Calculated properties

When an O atom (bonded to 1 In and 2 Ga; 2.61 Å from the defect) at an O vacancy holding two H (charge +2; as one H on metal and a hydroxyl; the missing O was bonded to 2 In, 1 Ga and 1 Zn; nearest metals In at 2.0 Å, Zn at 2.1 Å, Ga at 2.3 Å, In at 2.8 Å and Zn at 3.2 Å) in am-InGaZnO4 is calculated with r²SCAN (remark: such values missed their lab check; a learned potential made the glass), the oxygen-17 quadrupolar coupling C_Q is 6.41 MHz and the EFG asymmetry parameter η is 0.45.